| crystal | case | theory | remark | Hf 4f7/2 chemical shift referenced to the substrate's own Hf 4f7/2 line [eV] |
|---|---|---|---|---|
| HfO2(001) (monoclinic, hydroxylated, bridging OH at 7.6 nm⁻²) | surface Hf atom (bonded to 6 O, and to Cl of the adsorbate; 1.1 Å below the adsorbate-free surface's top heavy atom) beside the adsorbed product of the step O-H* + AlMe2Cl → O-AlMeCl* + CH4, coverage = 0.95/nm2 | HSE06 ΔSCF on r²SCAN+rVV10 geometries | its lab check passed, but had no case like this; the product may have lower forms; less sure for a transition metal in a compound | 0.03 |